Computed values

wurtzite AlN with Zn on 8.33% of the cation sites and Hf on 8.33% of the cation sites, (0001) film at 0% biaxial strain, one quasi-random Al40Zn4Hf4N48 cell, uniform polarization reversal through the layered hexagonal structure
functional: HSE06 on r2SCAN+rVV10 geometries
remark: not checked against measurements
switching barrier: 358.6 meV per formula unit

wurtzite AlN alloyed with Ca and Hf at 8.33% and 8.33% of the cation sites, respectively, (0001) thin film, in-plane biaxial strain -1%, one Al40Ca4Hf4N48 quasirandom supercell, homogeneous ferroelectric switching along the path through the planar h-BN-like configuration
functional: HSE06 on r2SCAN+rVV10 geometries
remark: not checked against measurements
switching barrier: 433.9 meV per formula unit

wurtzite-type GaN with chromium substituted on 8.33% of the cation sites, stress-free, one Ga44Cr4N48 SQS, most favourable unconstrained ferroelectric reversal path identified in a cell of 48 f.u.
functional: GGA-PBEsol
remark: not checked against measurements
switching barrier: 104.5 meV per formula unit

w-Zn0.67Mg0.33O with Li at 4.17% of the metal sites and charge-balancing vacancies at 2.08% of the O sites, stress-free, single Zn30Mg16Li2O47 special quasirandom structure, collective polarization reversal through the hexagonal-BN-like intermediate
functional: HSE06 on r2SCAN+rVV10 geometries
remark: not checked against measurements
switching barrier: 54.7 meV per formula unit